Computed values

formula; symmetry; theory; remark; photon energy at which absorption reaches 1 per μm [eV]
claudetite II (As2O3); P21/c; r2SCAN with independent particles and G0W0's gap, where absorption reaches 1 per μm; by direct transitions alone, 0.19 eV above the indirect gap; 6.41